With HLE17, we obtain for Bi on the Ca site in a sheet of CaMgSbI (site fraction 1/8) (remark: doubtful: the moment doesn't fit the electron count, so bands are partly filled on this k-mesh) a total spin magnetic moment of the cell of 0.778 μB and a maximum spin magnetic moment on a single atom of 0.296 μB.

Calculations on V substituting for U in Ba2UZnO6 in Fm-3m (1 in 4) with GAM (remark: doubtful) yield a total spin magnetic moment of the cell of 0.999 μB.

Calculations on Li substituting for Sc in wolframite-type ScNbO4 in P2/c (1 in 8) with DFT (PBEsol) yield a total spin magnetic moment of the cell of 1.999 μB and a maximum spin magnetic moment on a single atom of 0.135 μB.

With HSE06 hybrid DFT, we obtain for a neutral Cl vacancy defect in AmOCl in P4/nmm (24 atoms per supercell) a total spin magnetic moment of the cell of 49 μB and a maximum spin magnetic moment on a single atom of 5.493 μB.

With DFT (PBEsol), we obtain for a neutral Cd vacancy defect (site 3 of 5) in Cd5Hg2ZnS8 in Cm (48 atoms per supercell) (remark: doubtful: the moment doesn't fit the electron count, so bands are partly filled on this k-mesh) a total spin magnetic moment of the cell of 0.724 μB and a maximum spin magnetic moment on a single atom of 0.103 μB.

Calculations on N on the O site in BaSrO2 in P-6m2 (site fraction 1/18) with DFT (PBEsol) yield a total spin magnetic moment of the cell of 1 μB and a maximum spin magnetic moment on a single atom of 0.702 μB.

Calculations on Mn substituting for Ir (site 3 of 3) in WIr2Co in Amm2 (1 in 16) with DFT (PBEsol) (remark: doubtful) yield a total spin magnetic moment of the cell of 2.515 μB.

Calculations on Ge on the Al site in MnAlF5 in Cmcm (site fraction 1/6) with r2SCAN+rVV10 (remark: doubtful: the run may have ended in a false, metastable or unconverged electronic or spin state) yield a total spin magnetic moment of the cell of 31 μB.